Compound; Symmetry; Case; Theory; Formation energy [eV/atom]
vacancy-ordered double perovskite cesium hexabromostannate(IV); Fm-3m; -; PET-MAD-S 1.6 (machine-learned potential); -1.58
BaSrNbTiO6; P4mm; 1 + 1 superlattice; PBEsol; -3.13
HfTiPdZn; P4/mmm; (2,2) superlattice; PBEsol; -0.39
Nb2Mo4IrPt; Pm; -; LDA; -0.23